Simulation summary

1. In7 P8 Tl1 (P3m1, No. 156), (101̄0) slab: the study of adsorption in HSE06+D4 (starting from r2SCAN+rVV10's structures) (remark: on one of two sides that nearly tie) E_ads(S) from HSE06+D4 0.01 eV, E_ads(O) − E_ads(S) (HSE06+D4) 0.94 eV
2. Bi7 Mg8 (P3̄m1, No. 164), (011̄2) slab: r2SCAN+rVV10 surface formation energy 0.4 J/m²
3. Ca1 Lu2 S5 Se1 Zr1 (P1, No. 1): r2SCAN+rVV10 V/N 25 Å³ per atom
4. Ge4 O31 S1 Sn12 (Fmm2, No. 42): hybrid DFT (HSE06) ρ 6.70 g/cm³